DFT-PBEsol run on Sr2TaN3 (space group C2/c, monoclinic), P(N) defect (site 1 of 4), substituted fraction x = 1/12 finished: substitution energy = 1.41 eV
DFT-PBEsol run on Ni3Sn-type Ti3In, Sn(Ti) defect, substituted fraction x = 1/18 finished: substitution energy = -0.10 eV
DFT-r2SCAN run on Cu3BiO4 (space group Pm-3n, cubic), Cl(O) defect, substituted fraction x = 1/16 finished: substitution energy = 1.70 eV
DFT-HSE06 run on Sr2AgGa3 (space group Fmmm, orthorhombic), Al(Ga) defect (site 1 of 2), substituted fraction x = 1/18 finished: substitution energy = 0.41 eV
optB88-vdW run on iridium(IV) oxide (space group P42/mnm, tetragonal), Y(Ir) defect, substituted fraction x = 1/8 (remark: doubtful: it includes the strain energy of another functional's geometry) finished: substitution energy = -5.99 eV
PET-MAD-S 1.6 (machine-learned potential) run on ordered Sn0.375Ge0.0625Si0.5625 (space group Cm, monoclinic), B(Si) defect (site 8 of 9), substituted fraction x = 1/27 finished: substitution energy = 1.24 eV
SevenNet-0 (machine-learned potential) run on V3Te (space group Pm-3n, cubic), Cr(V) defect, substituted fraction x = 1/24 finished: substitution energy = 0.36 eV
DFT-HSE06 run on Y2NiN2 (space group I4/mmm, tetragonal), Mn(Ni) defect, substituted fraction x = 1/5 (remark: doubtful: it includes the strain energy of another functional's geometry) finished: substitution energy = 0.38 eV
DFT-PBEsol run on Ti5Se8 (space group C2/m), Br substituting for Se (site 3 of 3), 1 in 16 finished: substitution energy = 0.19 eV
PET-OMAD-S (machine-learned potential) run on Zr4BTe4 (space group C2/m, monoclinic), P(Te) defect (4-fold site), substituted fraction x = 1/12 finished: substitution energy = 0.53 eV
DFT-r2SCAN run on Pb3O4 (space group P42/mbc), Ge substituting for Pb (3-fold site), 1 in 12 finished: substitution energy = 0.17 eV
DFT-PBEsol run on CoNi7 (space group P-6m2, hexagonal), Al(Ni) defect (site 1 of 3), substituted fraction x = 1/21 finished: substitution energy = -1.65 eV
r²SCAN+rVV10 run on TiRuSi (space group Pnma, orthorhombic), Ge(Si) defect, substituted fraction x = 1/8 (remark: doubtful: it includes the strain energy of another functional's geometry) finished: substitution energy = 0.64 eV
DFT-r2SCAN run on beta-gallium sesquiselenide, Ti(Ga) defect (site 2 of 2), substituted fraction x = 1/12 finished: substitution energy = -0.57 eV
DFT-r2SCAN run on LaTaO4 (space group Cmc21), C substituting for O (site 3 of 4), 1 in 16 (remark: doubtful: it includes the strain energy of another functional's geometry) finished: substitution energy = 8.83 eV
r²SCAN+SOC run on Zr3Zn3N (space group Fd-3m, cubic), Ta(Zr) defect, substituted fraction x = 1/12 (remark: doubtful: it includes the strain energy of another functional's geometry) finished: substitution energy = 0.87 eV